| crystal | theory | remark | result |
|---|---|---|---|
| reaction AlF* → Al* + F* on Al-terminated γ-TiAl(110) | rev-vdW-DF2 | the saddle has no imaginary mode on a rigid slab | aluminum-fluorine distance in the activated complex (bond being broken) 2.91 Å; net adsorbate charge at the transition state from Bader analysis -1.09 e; ZPE correction to the forward barrier -0.02 eV |
| the reaction AlF2* → AlF* + F* on Al-terminated Al3Ti(110) | rev-vdW-DF2 | - | aluminum-fluorine distance in the activated complex (bond being broken) 2.51 Å; magnitude of the imaginary vibrational wavenumber at the saddle point, slab kept rigid 109 cm⁻¹; net adsorbate charge at the transition state from Bader analysis -1.07 e; ZPE correction to the forward barrier -0.03 eV |
| the reaction AlFI* → AlI* + F* on Al/Rh-terminated RhAl(110) | rev-vdW-DF2 | - | aluminum-fluorine distance in the activated complex (bond being broken) 2.52 Å; magnitude of the imaginary vibrational wavenumber at the saddle point, slab kept rigid 144 cm⁻¹; net adsorbate charge at the transition state from Bader analysis 0.03 e; ZPE correction to the forward barrier -0.02 eV |
| dissociation of Al(N(CH<sub>3</sub>)<sub>2</sub>)2F* into Al(N(CH<sub>3</sub>)<sub>2</sub>)2* and F* on Al/Ir-terminated IrAl(110) | rev-vdW-DF2 | - | aluminum-fluorine distance in the activated complex (bond being broken) 3.38 Å; magnitude of the imaginary vibrational wavenumber at the saddle point, slab kept rigid 36 cm⁻¹; net adsorbate charge at the transition state from Bader analysis -0.33 e; ZPE correction to the forward barrier -0.05 eV |
| cleavage of fluorine from surface-bound AlClF<sub>2</sub>, with AlClF and F both staying adsorbed, on Al<sub>3</sub>Ta(110) terminated by aluminum | rev-vdW-DF2 | - | aluminum-fluorine distance in the activated complex (bond being broken) 2.60 Å; magnitude of the imaginary vibrational wavenumber at the saddle point, slab kept rigid 117 cm⁻¹; net adsorbate charge at the transition state from Bader analysis -1.32 e; ZPE correction to the forward barrier -0.03 eV |